Computed values

TiMo3Se7Te [P1], neutral Mo-on-Se antisite (site 2 of 7), 24-atom cell, from the pure elements
functional: HSE
remark: doubtful: it includes the strain energy of another functional's geometry
E_f: 3.75 eV

MgLa3Al2 [P-3m1], neutral Al vacancy (site 3 of 3), 48-atom cell, from the pure elements
functional: LDA
remark: doubtful: it includes the strain energy of another functional's geometry
E_f: 1.53 eV

LiPtIn₂ [Fm3̄m], neutral vacant platinum site, 32-atom cell, from the pure elements
functional: GGA-PBEsol
remark: doubtful
E_f: 2.21 eV

Mg₂TiIn₃S₈ [R3̄m], neutral vacant magnesium site, 28-atom cell, from the pure elements
functional: HSE
remark: doubtful: it includes the strain energy of another functional's geometry
E_f: 3.72 eV

Ti₇Nb₃Ga₃Sb₃ [P6̄2m], neutral gallium on the antimony site, 32-atom cell, from the pure elements
functional: AM05
remark: doubtful: it includes the strain energy of another functional's geometry
E_f: 0.17 eV

SnSi₄ [Imma], neutral vacant silicon site (site 4 of 4), 50-atom cell, Si-rich
functional: MACE-MPA-0 (machine-learned potential)
E_f: 1.28 eV

YMn₂Ge₂ [I4/mmm], neutral vacant germanium site, 25-atom cell, from the pure elements
functional: HSE
remark: doubtful: it includes the strain energy of another functional's geometry
E_f: 1.89 eV

TiTaAl2 [P4/mmm], neutral Al vacancy, 32-atom cell, from the pure elements
functional: HSE
remark: doubtful: it includes the strain energy of another functional's geometry
E_f: 3.28 eV

InGaAl₄P₆ [P3m1], neutral vacant phosphorus site (site 4 of 6), 48-atom cell, from the pure elements
functional: MACE-MPA-0 (machine-learned potential)
E_f: 3.51 eV

Ge7Si5 [Pm], neutral Si interstitial, 24-atom cell, Ge-rich
functional: r2SCAN+rVV10
remark: doubtful: it includes the strain energy of another functional's geometry
E_f: 4.11 eV

Na₂IrF₆ [P3̄1m], neutral vacant fluorine site, 27-atom cell, from the pure elements
functional: SevenNet-0 (machine-learned potential)
E_f: 3.01 eV

SrLa₂Ag₂Al₇ [C2/m], neutral hydrogen interstitial, 36-atom cell, from the pure elements
functional: vdW-DF-cx
remark: doubtful: it includes the strain energy of another functional's geometry
E_f: -0.10 eV

Ti3Ta2NbRu6 [P4mm], neutral Ru vacancy (next to 2 Nb and 6 Ti), 24-atom cell, from the pure elements
functional: GGA-PBEsol
E_f: 1.91 eV

MgPbSn4Se6 [P2/m], neutral Se vacancy (site 4 of 4), 24-atom cell, from the pure elements
functional: r²SCAN
E_f: 2.07 eV

In3Al4As7 [Cm], neutral H interstitial, 42-atom cell, from the pure elements
functional: LDA
remark: doubtful: it includes the strain energy of another functional's geometry
E_f: 1.28 eV

Ba₃Au₂Zn₂P₄ [P3̄m1], neutral phosphorus on the gold site, 33-atom cell, from the pure elements
functional: HSE
remark: doubtful: it includes the strain energy of another functional's geometry
E_f: 1.33 eV

CdSnGeO₅ [C2/c], neutral vacant oxygen site (site 1 of 3), 32-atom cell, from the pure elements
functional: MACE-MPA-0 (machine-learned potential)
E_f: 3.81 eV

SrMgPdSi2 [I-4m2], neutral Pd vacancy, 25-atom cell, from the pure elements
functional: HSE
remark: doubtful: it includes the strain energy of another functional's geometry
E_f: 2.45 eV

ScInN2 [Pmmm], neutral Li interstitial, 24-atom cell, from the pure elements
functional: TM
remark: doubtful: it includes the strain energy of another functional's geometry
E_f: 2.37 eV

Ca2Au2AsSb [P3m1], neutral Ca vacancy (site 1 of 2), 24-atom cell, from the pure elements
functional: PET-MAD-S 1.6 (machine-learned potential)
E_f: 3.38 eV

HfZrAsP [P-6m2], neutral Hf vacancy, 32-atom cell, from the pure elements
functional: r²SCAN
E_f: 3.32 eV

Pt₅NiGe₃ [Cm], neutral vacant germanium site (next to 2 Ni and 7 Pt), 27-atom cell, from the pure elements
functional: r²SCAN
E_f: 2.26 eV

Hf5CrN6 [P2/m], neutral Hf vacancy (site 1 of 3), 24-atom cell, from the pure elements
functional: HSE
remark: doubtful: it includes the strain energy of another functional's geometry
E_f: 1.73 eV

MgCdHg₂Se₄ [P3m1], neutral oxygen interstitial, 32-atom cell, from the pure elements
functional: MS1
remark: doubtful: it includes the strain energy of another functional's geometry
E_f: -0.94 eV